Calculated properties

## Fe$_3$Pd$_{13}$ intermetallic [Amm2, no. 38]
r2SCAN results
bulk modulus B: 182 GPa

## zinc beryllium telluride ZnBe$_2$Te$_3$ [Cc, no. 9]
r²SCAN+rVV10 results
bulk modulus B: 58 GPa

## manganese iron germanide Mn$_4$FeGe$_3$ [P$\bar{3}$1m, no. 162]
r2SCAN results
bulk modulus B: 108 GPa

## ZrTiSb [I4/mmm], no spin
r2SCAN results
bulk modulus B: 123 GPa

## Ta4ZnB [P4/mcc]
r2SCAN results
bulk modulus B: 215 GPa

## Fe$_3$Ir$_8$ intermetallic [C2/m, no. 12]
r²SCAN+rVV10 results
bulk modulus B: 313 GPa

## SrCaMgSi$_2$O$_7$ [P2$_1$, no. 4]
r2SCAN results
bulk modulus B: 93 GPa

## calcium neodymium nickel oxide CaNdNiO$_4$ [I4mm, no. 107]
r2SCAN results
bulk modulus B: 166 GPa

## lithium yttrium sulfide LiY$_6$S$_8$ [Fm$\bar{3}$m, no. 225]
r2SCAN results
bulk modulus B: 87 GPa

## Na2Sb4O7 [C2/c]
r2SCAN results
bulk modulus B: 23 GPa

## CaCuP [P63/mmc]
r2SCAN results
bulk modulus B: 80 GPa

## HfTaN [P4/nmm]
r2SCAN results
bulk modulus B: 236 GPa

## BaP2 [P21/c]
r2SCAN results
bulk modulus B: 38 GPa

## Bi2FeGaO6 [Pc]
r²SCAN+U results
bulk modulus B: 109 GPa

## scandium copper phosphide ScCu$_2$P$_2$ [P$\bar{3}$m1, no. 164]
r2SCAN results
bulk modulus B: 119 GPa

## Nowotny–Juza LiZnN
r2SCAN results
bulk modulus B: 129 GPa

## barium zirconium nitride BaZrN$_2$ [P4/nmm, no. 129]
r2SCAN results
bulk modulus B: 108 GPa

## Sc6OsO12 [R-3]
r2SCAN results
bulk modulus B: 178 GPa

## magnesium cadmium telluride MgCd$_2$Te$_3$ [Cc, no. 9]
r²SCAN+rVV10 results
bulk modulus B: 41 GPa

## silver copper fluoride AgCuF$_3$ [P2$_1$/c, no. 14]
r²SCAN+U+rVV10 results
bulk modulus B: 91 GPa

## Hf2Ge [I4/mcm]
r2SCAN results
bulk modulus B: 142 GPa

## anticotunnite Rb$_2$S
r2SCAN results
bulk modulus B: 17 GPa

## Ga$_8$SbAs$_7$ [F$\bar{4}$3m, no. 216]
r²SCAN+rVV10 results
bulk modulus B: 72 GPa

## Mg8V5O16 [P1]
r²SCAN+U results
bulk modulus B: 166 GPa

## titanium niobium carbide Ti$_5$NbC$_6$ [C2/m, no. 12]
r2SCAN results
bulk modulus B: 272 GPa

## MnTaOF$_5$·4H$_2$O [P2$_1$, no. 4]
r²SCAN+U+rVV10 results
bulk modulus B: 20 GPa

## Sr2CaF6 [I4/mmm]
r2SCAN results
bulk modulus B: 79 GPa

## rhodium zinc arsenide Rh$_4$Zn$_3$As [P4/mmm, no. 123]
r²SCAN+rVV10 results
bulk modulus B: 208 GPa

## CsCl-type KBr
r2SCAN results
bulk modulus B: 19 GPa
measured: bulk modulus = 17 GPa (CsCl structure, high-pressure phase, equation-of-state fit extrapolated to zero pressure, high-pressure X-ray diffraction)

## yttrium iridium germanide YIrGe$_2$ [Immm, no. 71]
r2SCAN results
bulk modulus B: 134 GPa

## K2NiF4-type Sr$_2$TiO$_4$
r²SCAN+rVV10 results
bulk modulus B: 144 GPa

## Mn$_3$Co$_2$ intermetallic [R$\bar{3}$m, no. 166]
r2SCAN results
bulk modulus B: 123 GPa